DFT results

Ge3Te4 (R-3m), Pb substituting for Ge (site 1 of 2), 1 in 12
functional: rev-vdW-DF2
remark: doubtful: it includes the strain energy of another functional's geometry
substitutional energy: -0.05 eV

L12 CuAu₃, Ta replacing Au, 1 in 24
functional: DFT-r2SCAN
substitutional energy: 0.60 eV